Computed values

According to DD-r²SCAN, a nearest-neighbor Au_Si–Mn_i pair in elemental silicon (ground-state configuration in each charge state) has a trace of the relaxation volume tensor for q = +1, E_F at the VBM of 11.1 Å³, a relaxation volume of the defect with charge +1, electron chemical potential at the CBM of 8.4 Å³, a gradient of formation energy against tensile biaxial strain, (001) plane, charge +1, p-type limit (E_F at VBM) of -87 meV/%, a strain sensitivity of the defect formation energy under [110] uniaxial tensile stress, signed minimum over orientations (q = +1, Fermi level at VBM) of -74 meV/% and a maximum strain derivative of the defect formation energy over orientations, uniaxial tension along [110], charge state +1, Fermi level at the VBM of -7 meV/%.